silver, (10-10) thin film, about 7 Å thick, with In for the outermost Ag
functional: DFT (PBEsol)
E_vac − EF: 4.42 eV

HfSnS2Se2 (space group Pm), sheet, 2 layers
functional: r2SCAN+rVV10
remark: doubtful
E_vac − EF: 6.31 eV

tetragonal BaFeCoAs2 (space group I-4m2), (100) surface plane, 5.9 Å film
functional: optB86b-vdW
remark: doubtful
E_vac − EF: 3.79 eV

vaesite (nickel disulfide), (001) surface plane, 8.3 Å film
functional: DFT (PBEsol)
E_vac − EF: 4.88 eV

Ti2SiGe (space group C2/m), (100) surface, 8.7 Å film
functional: DFT (PBEsol)
E_vac − EF: 3.79 eV

Au2Cu2InSn (space group I4mm), (100) surface, 6.0 Å film
functional: DFT (PBE)
E_vac − EF: 4.60 eV

orthorhombic CoFe (space group Cmmm), (010) surface plane, 12.1 Å film
functional: DFT (PBE)
E_vac − EF: 4.87 eV

trigonal Al2Cu (space group P-3m1), (10-10) surface plane, 10.0 Å film
functional: DFT (PBEsol)
E_vac − EF: 4.08 eV

RuNi, (100) film, about 8 Å thick ({111} on the underlying cubic axes), with Co for the outermost Ni
functional: DFT-LDA
E_vac − EF: 5.41 eV

monoclinic W2Mo3 (space group C2/m), (100) surface plane, 10.5 Å film
functional: r2SCAN meta-GGA
E_vac − EF: 4.09 eV

WC-type tungsten mononitride, (11-20) surface plane, 7.1 Å film
functional: DFT (PBE)
E_vac − EF: 4.53 eV
measured: WN (phase not stated): work function = 5 eV

niobium monoxide, (110) thin film, about 8 Å thick, with Sb for the outermost Nb
functional: DFT (PBE)
E_vac − EF: 3.57 eV

B20 MnSi (space group P213), (001) surface, 6.8 Å film
functional: DFT-LDA
E_vac − EF: 4.31 eV

rhombohedral GaAlO3 (space group R3m), freestanding sheet, 2 layers
functional: DFT-LDA
remark: doubtful
E_vac − EF: 4.68 eV

anti-CdI2-type dititanium oxide, (10-10) surface plane, 12.9 Å film
functional: optB86b-vdW
E_vac − EF: 3.81 eV

tetragonal TiTaC2 (space group P4/mmm), (110) surface plane, 11.0 Å film
functional: optB88-vdW
E_vac − EF: 4.06 eV

B2 AgCd, (110) surface plane, 9.4 Å film
functional: DFT (PBEsol)
E_vac − EF: 4.44 eV

β-silver telluride (space group P2_1/c), (010) surface plane, 8.8 Å film
functional: DFT-LDA
E_vac − EF: 4.91 eV

TiTaSi4 (space group Amm2), (010) surface, 5.3 Å film
functional: DFT (PBEsol)
E_vac − EF: 4.68 eV

rock salt lanthanum monoselenide, (110) surface plane, 8.5 Å film
functional: DFT-LDA
E_vac − EF: 2.80 eV

hexagonal ZrMoP2 (space group P-6m2), (11-20) surface plane, 6.6 Å film
functional: DFT (PBE)
E_vac − EF: 3.67 eV

β-antimony tetroxide (space group C2/c), (001) surface plane, 3.9 Å film
functional: r2SCAN meta-GGA
E_vac − EF: 6.29 eV

Sn (space group Cmce), (001) surface, 9.7 Å film
functional: DFT (PBEsol)
E_vac − EF: 4.00 eV
measured: Sn (I41/amd): work function = 4.35 eV

antifluorite diiridium phosphide, (111) surface plane, 16.1 Å film
functional: RPBE
E_vac − EF: 4.20 eV